DFT results

With HSE06 on r2SCAN geometries, we obtain for an O atom (bonded to 1 In and 3 Zn; 2.95 Å from the defect) at an O vacancy holding one H (charge +1; as H on metal; the missing O was bonded to 2 Ga and 1 Zn; nearest metals Ga at 1.8 Å, Zn at 2.0 Å, Ga at 2.8 Å, Zn at 3.2 Å and In at 3.3 Å) in amorphous InGaZnO4 (remark: such values missed their lab check; a learned potential made the glass; the sign means little, as η is near 1) a nuclear quadrupole coupling constant C_Q of ¹⁷O of -2.23 MHz.